First-principles data

At the r2SCAN+rVV10 level, a single W atom adsorbed on the Cu(111) surface at 1/4 ML I coverage (remark: this method missed its lab check on metal adatoms; functionals disagree on its spin; the added element's arrangement is assumed; one such structure, met by chance) shows an adsorption energy referenced to the free atom, for the incorporated or reconstructed state of -4.830 eV.